HfPdAu2 (space group Pmmn) by hybrid DFT (HSE06) (remark: doubtful: it includes the strain energy of another functional's geometry) → enthalpy of formation -0.69 eV per atom
K4Mg4As2BiSb (space group I4mm) by optB86b-vdW (remark: doubtful: it includes the strain energy of another functional's geometry) → enthalpy of formation -0.63 eV per atom
AgCuIn2Bi2 (space group F222) by PET-MAD-S 1.6 (machine-learned potential) → enthalpy of formation 0.10 eV per atom
Co5Cu3Al2 (space group Pm) by DFT (PBEsol) → enthalpy of formation 0.06 eV per atom